First-principles data

As measured, VS (phase not stated) has a density of 4.89 g/cm³ (specific gravity). At the r2SCAN+rVV10 level, VS (Pmmn) shows a density of 4.39 g/cm^3, an energy above the convex hull of competing phases of 112 meV atom⁻¹ and a cohesive energy of 5.23 eV/atom.
Measurements on BeS (F-43m) find a cohesive energy of 824 kJ/mol, or 4.27 eV per atom (heats of formation). Measurements on BeS (cubic, F-43m) find a density of 2.36 g/cm³ (298 K). According to r2SCAN, BeS (P21) has a density of 2.23 g/cm^3 and a cohesive energy of 4.51 eV/atom.
According to PBEsol, WMo₂ (I4/mmm) has a density of 13.46 g/cm^3, an energy above the convex hull of competing phases of 1 meV atom⁻¹ and a density of states at the Fermi energy of 0.55 per eV per atom.
According to r2SCAN+D4, Cu₂HfI₆ (P3̄) has a density of 5.67 g/cm^3.
According to r2SCAN, PbMg2ZrO6 (R-3) has a density of 6.19 g/cm^3 and a cohesive energy of 5.46 eV/atom.
According to r2SCAN+rVV10, CaSnS₂ (R3̄m) has a density of 3.86 g/cm^3, an energy above the convex hull of competing phases of 95 meV atom⁻¹ and a cohesive energy of 4.37 eV/atom.
According to r2SCAN, RuO₃ (R3̄c) has a density of 5.65 g/cm^3, an energy above the convex hull of competing phases of 134 meV atom⁻¹, a cohesive energy of 4.48 eV/atom and a density of states at the Fermi energy of 0.44 per eV per atom.
According to r2SCAN+rVV10, PtAgAu₄ (Cmcm) has a density of 17.79 g/cm^3, an energy above the convex hull of competing phases of 40 meV atom⁻¹, a cohesive energy of 4.09 eV/atom and a density of states at the Fermi energy of 0.31 per eV per atom.
According to r2SCAN+U+rVV10, Cu₃O₄ (C2/c) has a density of 5.69 g/cm^3 and an energy above the convex hull of competing phases of 158 meV atom⁻¹.
At the r2SCAN level, Sr₂OsO₆ (P4₂/mnm) shows a density of 5.42 g/cm^3, an energy above the convex hull of competing phases of 79 meV atom⁻¹ and a cohesive energy of 5.21 eV/atom.
At the r2SCAN level, Co₂₁Ga₂B₆ (Fm3̄m) shows a density of 8.53 g/cm^3, an energy above the convex hull of competing phases of 33 meV atom⁻¹, a cohesive energy of 5.01 eV/atom and a density of states at the Fermi energy of 0.89 per eV per atom.
At the r2SCAN level, Sc₂SnS₄ (Cmcm) shows a density of 3.72 g/cm^3, an energy above the convex hull of competing phases of 39 meV atom⁻¹ and a cohesive energy of 4.97 eV/atom.
According to r2SCAN+rVV10, KNa₃Pb₄Te₂Se₄ (R3̄m) has a density of 5.94 g/cm^3, an energy above the convex hull of competing phases of 63 meV atom⁻¹ and a cohesive energy of 3.15 eV/atom.
At the r2SCAN+rVV10 level, Ca3C24F2 (P6/mmm) shows a density of 2.40 g/cm^3, an energy above the convex hull of competing phases of 89 meV atom⁻¹, a cohesive energy of 7.08 eV/atom and a density of states at the Fermi energy of 0.21 per eV per atom.
At the r2SCAN+rVV10 level, HfSb₂ (P4/nmm) shows a density of 9.77 g/cm^3, an energy above the convex hull of competing phases of 68 meV atom⁻¹, a cohesive energy of 4.52 eV/atom and a density of states at the Fermi energy of 0.37 per eV per atom.
According to r2SCAN, TiNb₅C₃ (P31m) has a density of 7.27 g/cm^3, an energy above the convex hull of competing phases of 23 meV atom⁻¹, a cohesive energy of 7.24 eV/atom and a density of states at the Fermi energy of 0.49 per eV per atom.